DFT results

ordered Mg₀.₂₅Cd₀.₇₅Te (P4̄3m, cubic); r2SCAN+rVV10; cell volume per atom 34.3 Å³/atom
FeGaAlSe₄ (I4̄, tetragonal); r²SCAN; magnetization M 0.00 μB/atom
Ta₆NbPdSe (001) (P4/nmm, tetragonal); r2SCAN+rVV10; E_vac − E_F 3.85 eV
MgZnAlO2(BO3) (Pmc21), (100) surface; r²SCAN; surface energy σ 1.17 J m-2
Hf₂BBi₂ (P3̄m1, trigonal); revTPSS; cell volume per atom 22.7 Å³/atom
ordered Mg₀.₇₅Cd₀.₁₂₅Zn₀.₁₂₅O (Fm3̄m, cubic); HSE06; magnetization M 0.00 μB/atom
chalcopyrite CdSnP₂; r2SCAN+rVV10; theoretical density 4.83 g/cm^3; energy above the convex hull of competing phases -31 meV atom⁻¹; E_coh per atom 3.13 eV atom⁻¹; vs experiment: density = 4.853 g/cm³ (chalcopyrite, X-ray)
Ti3WC4 (P63/mmc), (10-10) surface; r²SCAN; E_vac − E_F 4.08 eV
AlTa3N4 (P63/mmc), (20-21) surface; r²SCAN; surface energy σ 2.81 J m-2
VSi₂ (I4/mmm, tetragonal); r²SCAN; theoretical density 4.72 g/cm^3; E_coh per atom 5.05 eV atom⁻¹; D(E_F) 0.378 per eV per atom; vs experiment: VSi2 (CrSi2 type, P6222): density = 4.71 g/cm³ (X-ray)
MoGaAl (113) (Fdd2, orthorhombic); r²SCAN; surface energy σ 1.80 J m-2
ZrPdSn (F4̄3m, cubic); r²SCAN; modulus of elasticity in shear 62 GPa; Young's modulus E 160 GPa
RbKHf4Sb4ON (P2/m); r²SCAN; calculated electronic band gap 0.00 eV
InWMoO4 (P1); r²SCAN; modulus of elasticity in shear 29 GPa; Young's modulus E 72 GPa
Li₃Zn₃GaAs₄ (P4̄3m, cubic); r²SCAN; cell volume per atom 18.2 Å³/atom
K₃Er₂(PO₄)₃ (C2/c, monoclinic); HSE06 (remark: 4f levels left out); calculated smallest direct band-gap energy E_g,dir 6.91 eV; bandgap calculated with spin–orbit coupling (SOC) 6.91 eV
Ta3AlSi5 (C2), (130) surface; PBEsol; surface energy σ 2.47 J m-2
La₂Ti₃O₉ (I4/mcm, tetragonal); r²SCAN; modulus of elasticity in shear 77 GPa; Young's modulus E 205 GPa
SiB₃₁P₃₂H (R3m, rhombohedral), no spin; r2SCAN+rVV10; theoretical density 2.97 g/cm^3; E_coh per atom 5.29 eV atom⁻¹
Ca₂BeZn₃P₄ (0001) (P3̄m1, trigonal); the study of adsorption in HSE06+D4 (starting from r2SCAN's structures); CO adsorption energy (HSE06+D4) -0.79 eV
Ba₂Nb₄O₆N (I4/mmm, tetragonal); r²SCAN; calculated electronic band gap 0.00 eV
LuHfTaO₆ (Pc, monoclinic); HSE06 (remark: without LO-TO splitting); highest-frequency Γ mode without LO–TO splitting 860 cm-1
Mg₃Pt₅B (112̄0) (P6̄2m, hexagonal); RPBE; E_ad of H using RPBE -0.57 eV
Hf2Ta4Rh5Ir2Sb7 (C2); r²SCAN; cell volume per atom 20.7 Å³/atom